{"compound": "Li₂AuSn", "space_group": "F-43m, cubic", "system": "wavelength: 633, thickness: 10", "method": "PBEsol", "CIELAB a*": 43, "b* value": -20, "CIELAB chroma": 47, "planar-surface α_s [%]": 33, "T_vis (daylight, 10 nm thick film) [%]": 76, "spectral bandwidth of optical hyperbolicity [eV]": 0.00}
{"compound": "Ga₈Sn₂O₁₅", "space_group": "C2/c, monoclinic", "system": "wavelength: 633, thickness: 10", "method": "r2SCAN", "CIELAB a*": 44, "b* value": 8, "CIELAB chroma": 45, "planar-surface α_s [%]": 78, "T_vis (daylight, 10 nm thick film) [%]": 89, "spectral bandwidth of optical hyperbolicity [eV]": 0.35}